1. Rb2BaTa2O7 (space group I4/mmm): r²SCAN shifted to the HSE06 gap refractive index in the long-wavelength limit 1.97, ε_inf 3.89, RI at 589 nm 2.02, long-wavelength birefringence 0.042, Δn(589 nm) 0.041, Abbe number V_d 32
2. Ba3PaF10 (space group No. 63): r²SCAN shifted to the HSE06 gap refractive index in the long-wavelength limit 1.53, ε_inf 2.36, RI at 589 nm 1.54, long-wavelength birefringence 0.016, Δn(589 nm) 0.017, Abbe number V_d 90
3. Cs2Ag2CaCl6 (space group No. 12): r²SCAN+rVV10 shifted to the HSE06 gap refractive index in the long-wavelength limit 1.72, ε_inf 2.97, RI at 589 nm 1.75, long-wavelength birefringence 0.051, Δn(589 nm) 0.055, Abbe number V_d 38
4. C24H26N4O14Zn (space group P-1): r²SCAN+rVV10 shifted to the HSE06 gap refractive index in the long-wavelength limit 1.79, ε_inf 3.20, RI at 589 nm 1.85, long-wavelength birefringence 0.462, Δn(589 nm) 0.548, Abbe number V_d 15
5. NaCl-type NaH: r²SCAN shifted to the HSE06 gap refractive index in the long-wavelength limit 1.65, ε_inf 2.72, RI at 589 nm 1.70, Abbe number V_d 20, direct absorption edge (α = 1 μm⁻¹) 5.81 eV, calculated absorption onset relative to the band gap 0.96 eV [lab value: refractive index = 1.47 (B1, at 589 nm)]
6. C7H16N2O4S (space group P-1): r²SCAN+rVV10 shifted to the HSE06 gap refractive index in the long-wavelength limit 1.61, ε_inf 2.59, RI at 589 nm 1.62, long-wavelength birefringence 0.030, Δn(589 nm) 0.029, Abbe number V_d 68
7. TlMgScCl6 (space group No. 163): r²SCAN+rVV10 shifted to the HSE06 gap refractive index in the long-wavelength limit 1.79, ε_inf 3.21, RI at 589 nm 1.83, long-wavelength birefringence 0.014, Δn(589 nm) 0.016, Abbe number V_d 29
8. Tl2VBr6 (space group No. 12): r²SCAN+U+rVV10 shifted to the HSE06 gap refractive index in the long-wavelength limit 2.47, ε_inf 6.08, RI at 589 nm 2.40, long-wavelength birefringence 0.136, Δn(589 nm) 0.157, direct absorption edge (α = 1 μm⁻¹) 1.59 eV
9. Sr2ZnInO5 (space group No. 36): r²SCAN shifted to the HSE06 gap refractive index in the long-wavelength limit 2.17, ε_inf 4.72, RI at 589 nm 2.46, long-wavelength birefringence 0.456, Δn(589 nm) 0.791, direct absorption edge (α = 1 μm⁻¹) 1.70 eV
10. CaFeAsF (space group No. 129): r²SCAN shifted to the HSE06 gap refractive index in the long-wavelength limit 3.12, ε_inf 9.73, RI at 589 nm 4.01, long-wavelength birefringence 0.895, Δn(589 nm) 1.525, direct absorption edge (α = 1 μm⁻¹) 1.12 eV
11. NaAcTe2 (space group R-3m): r²SCAN+rVV10 shifted to the HSE06 gap refractive index in the long-wavelength limit 2.47, ε_inf 6.10, RI at 589 nm 2.71, long-wavelength birefringence 0.094, Δn(589 nm) 0.128, direct absorption edge (α = 1 μm⁻¹) 2.93 eV
12. Ag2V3PoS6 (space group P-62m): r²SCAN shifted to the HSE06 gap refractive index in the long-wavelength limit 4.13, ε_inf 17.0, RI at 589 nm 4.16, long-wavelength birefringence 0.116, Δn(589 nm) 1.531, direct absorption edge (α = 1 μm⁻¹) 0.77 eV
13. Tl2CuCdCl6 (space group I4/m): r²SCAN+rVV10 shifted to the HSE06 gap refractive index in the long-wavelength limit 2.08, ε_inf 4.31, RI at 589 nm 2.30, long-wavelength birefringence 0.123, Δn(589 nm) 0.255, direct absorption edge (α = 1 μm⁻¹) 2.21 eV
14. SrAg2PuCl8 (space group No. 2): r²SCAN+rVV10 shifted to the HSE06 gap refractive index in the long-wavelength limit 2.19, ε_inf 4.78, RI at 589 nm 2.00, long-wavelength birefringence 0.325, Δn(589 nm) 1.731, direct absorption edge (α = 1 μm⁻¹) 1.22 eV
15. La2MgZnSe5 (space group Cmc21): r²SCAN shifted to the HSE06 gap refractive index in the long-wavelength limit 2.72, ε_inf 7.42, RI at 589 nm 3.02, long-wavelength birefringence 0.014, Δn(589 nm) 0.043, direct absorption edge (α = 1 μm⁻¹) 2.13 eV
16. IrTe6Br3 (space group No. 167): r²SCAN shifted to the HSE06 gap+SOC refractive index in the long-wavelength limit 3.36, ε_inf 11.3, RI at 589 nm 4.51, long-wavelength birefringence 0.331, Δn(589 nm) 0.678, direct absorption edge (α = 1 μm⁻¹) 1.61 eV
17. elpasolite Cs2NaScBr6: r²SCAN+rVV10 shifted to the HSE06 gap refractive index in the long-wavelength limit 1.80, ε_inf 3.23, RI at 589 nm 1.84, Abbe number V_d 27, direct absorption edge (α = 1 μm⁻¹) 4.66 eV, calculated absorption onset relative to the band gap 0.12 eV
18. Ba2MgZrS5 (space group No. 36): r²SCAN+rVV10 shifted to the HSE06 gap refractive index in the long-wavelength limit 2.39, ε_inf 5.71, RI at 589 nm 2.58, long-wavelength birefringence 0.156, Δn(589 nm) 0.210, direct absorption edge (α = 1 μm⁻¹) 2.43 eV
19. Ag3ZnF7 (space group No. 8): r²SCAN shifted to the HSE06 gap refractive index in the long-wavelength limit 2.13, ε_inf 4.55, RI at 589 nm 1.82, long-wavelength birefringence 0.347, Δn(589 nm) 2.410, direct absorption edge (α = 1 μm⁻¹) 1.64 eV
20. Sm2ReO5 (space group No. 85): r²SCAN shifted to the HSE06 gap refractive index in the long-wavelength limit 2.33, ε_inf 5.41, RI at 589 nm 2.45, long-wavelength birefringence 0.211, Δn(589 nm) 0.270, direct absorption edge (α = 1 μm⁻¹) 2.53 eV
21. Na2Sn3Br8 (space group No. 12): r²SCAN+rVV10 shifted to the HSE06 gap refractive index in the long-wavelength limit 2.13, ε_inf 4.55, RI at 589 nm 2.26, long-wavelength birefringence 0.015, Δn(589 nm) 0.019, Abbe number V_d 12
22. Na2Ca2WO6 (space group No. 12): r²SCAN shifted to the HSE06 gap refractive index in the long-wavelength limit 1.86, ε_inf 3.45, RI at 589 nm 1.90, long-wavelength birefringence 0.095, Δn(589 nm) 0.103, Abbe number V_d 28
23. CsRuTeO6 (space group No. 74): r²SCAN shifted to the HSE06 gap refractive index in the long-wavelength limit 2.37, ε_inf 5.64, RI at 589 nm 2.77, long-wavelength birefringence 0.468, Δn(589 nm) 0.938, direct absorption edge (α = 1 μm⁻¹) 2.25 eV
24. C3H7ClN6 (space group No. 12): r²SCAN+rVV10 shifted to the HSE06 gap refractive index in the long-wavelength limit 1.75, ε_inf 3.07, RI at 589 nm 1.79, long-wavelength birefringence 0.349, Δn(589 nm) 0.382, Abbe number V_d 30
25. Cs2TaBr4F2 (space group C2/m): r²SCAN+rVV10 shifted to the HSE06 gap refractive index in the long-wavelength limit 1.75, ε_inf 3.06, RI at 589 nm 1.79, long-wavelength birefringence 0.117, Δn(589 nm) 0.146, direct absorption edge (α = 1 μm⁻¹) 2.79 eV
26. K2Ta4O11 (space group R-3c): r²SCAN shifted to the HSE06 gap refractive index in the long-wavelength limit 2.12, ε_inf 4.48, RI at 589 nm 2.17, long-wavelength birefringence 0.081, Δn(589 nm) 0.091, Abbe number V_d 28
27. BaAg2SiTe2Se2 (space group Fmm2): r²SCAN+rVV10 shifted to the HSE06 gap refractive index in the long-wavelength limit 2.71, ε_inf 7.32, RI at 589 nm 3.05, long-wavelength birefringence 0.262, Δn(589 nm) 0.396, direct absorption edge (α = 1 μm⁻¹) 2.21 eV
28. RbVOF3 (space group No. 55): r²SCAN+U shifted to the HSE06 gap refractive index in the long-wavelength limit 1.57, ε_inf 2.48, RI at 589 nm 1.59, long-wavelength birefringence 0.157, Δn(589 nm) 0.169, Abbe number V_d 49
29. RuSiON5H12F7 (space group No. 7): r²SCAN+rVV10 shifted to the HSE06 gap refractive index in the long-wavelength limit 1.65, ε_inf 2.72, RI at 589 nm 1.68, long-wavelength birefringence 0.335, Δn(589 nm) 0.382, Abbe number V_d 29
30. SrCa2WO6 (space group R3): r²SCAN shifted to the HSE06 gap refractive index in the long-wavelength limit 1.95, ε_inf 3.81, RI at 589 nm 2.00, long-wavelength birefringence 0.024, Δn(589 nm) 0.025, Abbe number V_d 30
31. LiBaLaTe3 (space group No. 63): r²SCAN+rVV10 shifted to the HSE06 gap refractive index in the long-wavelength limit 2.60, ε_inf 6.74, RI at 589 nm 2.93, long-wavelength birefringence 0.079, Δn(589 nm) 0.156, direct absorption edge (α = 1 μm⁻¹) 2.33 eV
32. (NH4)2BeF4 (space group No. 62): r²SCAN+rVV10 shifted to the HSE06 gap refractive index in the long-wavelength limit 1.40, ε_inf 1.97, RI at 589 nm 1.41, long-wavelength birefringence 0.016, Δn(589 nm) 0.016, Abbe number V_d 120 [lab value: refractive index = 1.404 (greatest principal value)]